First-principles data

r2SCAN+rVV10 predicts that a short-circuited TiN(111)/Hf0.5Zr0.5O2(001)/TiN(111) capacitor with a polar Pca2_1 film and N-terminated electrodes (8 cation planes thick, ordered alloy, rock-salt TiN strained to fit the film, abrupt single-domain model, polarization counted from cubic fluorite, with 1/2 O removed for each outermost cation at its top interface, polarized toward the top interface, at the interface that the polarization points away from) (remark: not checked against measurements; an electrode reconstructed) has an areal density of contacts from the film's Zr to the electrode's Ti of 5.0 per nm², a shortest length of contacts from the film's Zr to the electrode's Ti of 3.28 Å and a mean length of contacts from the film's Zr to the electrode's Ti of 3.64 Å.